Computed values

Crystal	Space group	Method	Formation energy [eV per atom]
strontium hafnium sulfide	P4mm	PBEsol	-1.7
Pb2SnTiO6	Fm-3m	PBEsol	-1.9